{"formula": "rock salt magnesia", "case": "Sc at the Mg position, ground-state structure at each charge state q", "xc": "DD-r2SCAN", "remark": "the supercell may bias an open shell's anisotropy; not checked against measurements", "lowest (most negative or least positive) strain derivative of the formation energy among defect orientations, (001) biaxial tension, q = 0 [meV/%]": -134, "maximum dE_f/dε over defect orientations for biaxial tensile strain in the (001) plane, charge state 0 [meV/%]": -89, "dE_f/dε for uniaxial stress ∥ [110] (ε > 0 in tension, q = 0, min. over orientations) [meV/%]": -63, "rate of change of the formation energy with uniaxial-stress tensile strain along [110], q = 0, highest value over orientations [meV/%]": -42}
{"formula": "β-trisilicon tetranitride", "case": "complex of Mg at the Si position and O at the N position, ground-state structure at each charge state q", "xc": "DD-r2SCAN", "remark": "the supercell may bias an open shell's anisotropy; not checked against measurements", "dE_f/dε for biaxial strain in the (001) plane, tension positive, q = 0 [meV/%]": -226, "dE_f/dε for uniaxial stress ∥ [100] (ε > 0 in tension, q = 0, min. over orientations) [meV/%]": -80, "rate of change of the formation energy with uniaxial-stress tensile strain along [100], q = 0, highest value over orientations [meV/%]": -55}
{"formula": "monoclinic hafnium zirconate", "sg": "Pc", "case": "C at the O position, ordered phase of the alloy, minimum-energy defect configuration at each q", "xc": "r²SCAN", "remark": "the supercell may bias an open shell's anisotropy; not checked against measurements", "dE_f/dε_∥ ((001) biaxial strain, tension positive, charge state +3, E_F = E_VBM) [meV/%]": -120, "∂E_form/∂ε for [100] uniaxial loading with free lateral relaxation, tensile strain positive, charge +3, Fermi energy at the VBM [meV/%]": -37}
{"formula": "o-hafnium dioxide", "sg": "Pca21", "case": "complex of F at the O position and an O vacancy, ground-state structure at each charge state q", "xc": "HSE06", "remark": "the supercell may bias an open shell's anisotropy; not checked against measurements", "dE_f/dε for biaxial strain in the (001) plane, tension positive, q = 0 [meV/%]": 10, "strain derivative of the defect formation energy under uniaxial tension along [100], charge state 0 [meV/%]": 11}
{"formula": "monoclinic indium gallium zinc oxide", "sg": "P2/m", "case": "complex of Li at the Zn position and N at the O position, ordered cation distribution, stable (not metastable) configuration for each charge state", "xc": "HSE06", "remark": "the supercell may bias an open shell's anisotropy; not checked against measurements", "dE_f/dε_∥ ((001) biaxial strain, tension positive, charge state -1, E_F = E_VBM) [meV/%]": -53, "∂E_form/∂ε for [100] uniaxial loading with free lateral relaxation, tensile strain positive, charge -1, Fermi energy at the VBM [meV/%]": -8}
{"formula": "hexagonal lanthanum(III) oxide", "sg": "P-3m1", "case": "Ni at the La position, ground-state structure at each charge state q", "xc": "r²SCAN", "remark": "the supercell may bias an open shell's anisotropy; not checked against measurements", "dE_f/dε_∥ ((001) biaxial strain, tension positive, charge state -2, E_F = E_VBM) [meV/%]": -156, "dE_f/dε for uniaxial stress ∥ [100] (ε > 0 in tension, q = -2, E_F = E_VBM, min. over orientations) [meV/%]": -42, "upper limit over orientations of the formation energy vs. tensile strain slope, uniaxial stress along [100], charge -2, Fermi energy at the valence band edge [meV/%]": -20}
{"formula": "rutile GeO2", "sg": "P42/mnm", "case": "Cu on Ge's site, in its lowest form at each charge", "xc": "DD-r2SCAN", "remark": "the supercell may bias an open shell's anisotropy; not checked against measurements", "dE_f/dε_∥ ((001) biaxial strain, tension positive, charge state -1, E_F = E_VBM) [meV/%]": -40, "∂E_form/∂ε for [100] uniaxial loading with free lateral relaxation, tensile strain positive, charge -1, Fermi energy at the VBM [meV/%]": -10}
{"formula": "corundum (aluminium oxide)", "case": "Ni at the Al position, ground-state structure at each charge state q", "xc": "r²SCAN", "remark": "the supercell may bias an open shell's anisotropy; not checked against measurements", "dE_f/dε_∥ ((001) biaxial strain, tension positive, charge state -1, E_F = E_VBM) [meV/%]": -200, "∂E_form/∂ε for [100] uniaxial loading with free lateral relaxation, tensile strain positive, charge -1, Fermi energy at the VBM [meV/%]": -71}
{"formula": "α-quartz silicon dioxide", "sg": "P3221", "case": "complex of an O interstitial and an O interstitial, ground-state structure at each charge state q", "xc": "HSE06", "remark": "the supercell may bias an open shell's anisotropy; depends on the cell's size; not checked against measurements", "dE_f/dε for biaxial strain in the (001) plane, tension positive, q = 0 [meV/%]": -165, "dE_f/dε for uniaxial stress ∥ [100] (ε > 0 in tension, q = 0, min. over orientations) [meV/%]": -106, "rate of change of the formation energy with uniaxial-stress tensile strain along [100], q = 0, highest value over orientations [meV/%]": -48}
{"formula": "beta-Ga2O3", "sg": "C2/m", "case": "Li on Ga's site, in its lowest form at each charge", "xc": "HSE06", "remark": "the supercell may bias an open shell's anisotropy; not checked against measurements", "dE_f/dε for biaxial strain in the (001) plane, tension positive, q = 0 [meV/%]": -70, "strain derivative of the defect formation energy under uniaxial tension along [100], charge state 0 [meV/%]": -41}
{"formula": "tetragonal hafnium orthosilicate", "sg": "I41/amd", "case": "N at the O position, ground-state structure at each charge state q", "xc": "r²SCAN", "remark": "the supercell may bias an open shell's anisotropy; not checked against measurements", "dE_f/dε for biaxial strain in the (001) plane, tension positive, q = 0 [meV/%]": -44, "dE_f/dε for uniaxial stress ∥ [100] (ε > 0 in tension, q = 0, min. over orientations) [meV/%]": -44, "rate of change of the formation energy with uniaxial-stress tensile strain along [100], q = 0, highest value over orientations [meV/%]": 2}
{"formula": "bixbyite In2O3", "sg": "Ia-3", "case": "Mn on In's site, in its lowest form at each charge", "xc": "DD-r2SCAN", "remark": "the supercell may bias an open shell's anisotropy; not checked against measurements", "dE_f/dε_∥ ((001) biaxial strain, tension positive, charge state +1, E_F = E_VBM) [meV/%]": 120, "dE_f/dε for uniaxial stress ∥ [110] (ε > 0 in tension, q = +1, E_F = E_VBM, min. over orientations) [meV/%]": 25, "upper limit over orientations of the formation energy vs. tensile strain slope, uniaxial stress along [110], charge +1, Fermi energy at the valence band edge [meV/%]": 57}
{"formula": "baddeleyite (zirconium oxide)", "case": "oxygen divacancy, ground-state structure at each charge state q", "xc": "DD-r2SCAN", "remark": "the supercell may bias an open shell's anisotropy; not checked against measurements", "dE_f/dε_∥ ((001) biaxial strain, tension positive, charge state -1, E_F = E_VBM) [meV/%]": -56, "∂E_form/∂ε for [100] uniaxial loading with free lateral relaxation, tensile strain positive, charge -1, Fermi energy at the VBM [meV/%]": -64}
{"formula": "orthorhombic disilicon dinitride oxide", "sg": "Cmc21", "case": "nitrogen–silicon divacancy, ground-state structure at each charge state q", "xc": "HSE06", "remark": "the supercell may bias an open shell's anisotropy; not checked against measurements", "dE_f/dε for biaxial strain in the (001) plane, tension positive, q = 0 [meV/%]": -34, "strain derivative of the defect formation energy under uniaxial tension along [100], charge state 0 [meV/%]": -77}
{"formula": "cubic Y2O3", "sg": "Ia-3", "case": "Si on Y's site next to a vacancy of O, in its lowest form at each charge", "xc": "r²SCAN", "remark": "the supercell may bias an open shell's anisotropy; not checked against measurements", "min. slope of formation energy vs. (001) biaxial tensile strain across orientational variants of the defect, q = +2, E_F = VBM [meV/%]": 97, "upper bound over defect orientations of the formation energy change per unit tensile biaxial strain in the (001) plane, charge +2, Fermi level at VBM [meV/%]": 138, "dE_f/dε for uniaxial stress ∥ [110] (ε > 0 in tension, q = +2, E_F = E_VBM, min. over orientations) [meV/%]": 18, "upper limit over orientations of the formation energy vs. tensile strain slope, uniaxial stress along [110], charge +2, Fermi energy at the valence band edge [meV/%]": 79}
{"formula": "anatase (titania)", "case": "Fe at the Ti position, ground-state structure at each charge state q", "xc": "r²SCAN", "remark": "the supercell may bias an open shell's anisotropy; not checked against measurements", "dE_f/dε_∥ ((001) biaxial strain, tension positive, charge state -1, E_F = E_VBM) [meV/%]": -54, "∂E_form/∂ε for [100] uniaxial loading with free lateral relaxation, tensile strain positive, charge -1, Fermi energy at the VBM [meV/%]": -22}
{"formula": "cubic Sc2O3", "sg": "Ia-3", "case": "vacancy of O next to a vacancy of O, in its lowest form at each charge", "xc": "DD-r2SCAN", "remark": "the supercell may bias an open shell's anisotropy; not checked against measurements", "min. slope of formation energy vs. (001) biaxial tensile strain across orientational variants of the defect, q = +1, E_F = VBM [meV/%]": -14, "upper bound over defect orientations of the formation energy change per unit tensile biaxial strain in the (001) plane, charge +1, Fermi level at VBM [meV/%]": 1, "dE_f/dε for uniaxial stress ∥ [110] (ε > 0 in tension, q = +1, E_F = E_VBM, min. over orientations) [meV/%]": -33, "upper limit over orientations of the formation energy vs. tensile strain slope, uniaxial stress along [110], charge +1, Fermi energy at the valence band edge [meV/%]": 34}
{"formula": "rhombohedral lanthanum aluminum oxide", "sg": "R-3c", "case": "La vacancy, ground-state structure at each charge state q", "xc": "HSEsol", "remark": "rough, as the host's stress is far from linear; the supercell may bias an open shell's anisotropy; not checked against measurements", "dE_f/dε_∥ ((001) biaxial strain, tension positive, charge state -1, E_F = E_VBM) [meV/%]": 19, "dE_f/dε for uniaxial stress ∥ [100] (ε > 0 in tension, q = -1, E_F = E_VBM, min. over orientations) [meV/%]": -25, "upper limit over orientations of the formation energy vs. tensile strain slope, uniaxial stress along [100], charge -1, Fermi energy at the valence band edge [meV/%]": 59}